DFT results

Formula; Symmetry; Case; Theory; Specific surface energy [J/m^2]
C3 Ca3 Se1; P-6m2, no. 187; (11-20) surface plane, film thickness 10.1 Å; MACE-MPA-0 (machine-learned potential); 0.8